Formula & Space group & Method & Result & experimental value \\
\hline
MnVN2 & Cmcm & r2SCAN & maximum local magnetic moment 3.15 Bohr magnetons; volume magnetization μ$_{0M}$ 0.00 T; abs((N_↑ − N_↓)/(N_↑ + N_↓)) at E$_F$ 0.0 %; lowest energy among non-FM spin configurations, referenced to FM -59.5 meV per magnetic atom & - \\
trigonal thallium(I) telluride & P-3m1 & r2SCAN+rVV10 & K$_0$ 23 GPa & - \\
ScCo3C2 & P6/mmm & r2SCAN & density 7.14 g/cm3; formation energy with respect to competing phases 170 meV atom⁻¹; atomisation energy per atom 5.64 eV atom⁻¹; total DOS at the Fermi energy 0.25 per eV per atom & - \\
Mn5Fe3As4 & P-42m & PBE & magnetic moment per atom 0.00 μB per atom & - \\
rhombohedral CsTlO$_2$ & R-3m & mBJ & calculated minimum direct gap minus fundamental gap with the modified Becke–Johnson potential 0.18 eV & - \\
orthorhombic K$_2$NiAs$_2$ & Cmcm & HSE06 & calculated E$_{gap}$ 1.40 eV & - \\
cubic silver bismuth telluride & Fd-3m & HSE06 & calculated E$_{gap}$ 0.42 eV & AgBiTe2 (rocksalt (B1), Fm-3m): band gap = 0.3 eV \\
orthorhombic lead(II) oxide & Ibam & r2SCAN+rVV10 & formation energy -1.26 eV atom⁻¹ & PbO (litharge, P4/nmm): formation enthalpy = -217.3 kJ/mol, or -1.126 eV/atom (298 K) \\
cubic Cs$_2$TlMnF$_6$ & Fm-3m & PBE & formation energy -2.49 eV atom⁻¹ & - \\
orthorhombic TlInBr$_2$ & Pmmn & r2SCAN+rVV10 & formation energy -0.84 eV atom⁻¹ & - \\
monoclinic Gd$_2$OS$_2$ & P2$_1$/c & PBE & maximum local magnetic moment 6.78 Bohr magnetons; volume magnetization μ$_{0M}$ 0.00 T; lowest energy among non-FM spin configurations, referenced to FM -6 meV per magnetic atom & - \\
monoclinic lead phosphate & C2 & r2SCAN+rVV10 & magnetic moment per atom 0.00 μB per atom & - \\